Computed values

Q: What does LDA give for monoclinic RuPdNi₂Ge₄ (Pm) (-0.75% biaxial strain parallel to (001))?
A: The DOS within ~0.2 eV of EF is 0.310 states/eV per atom.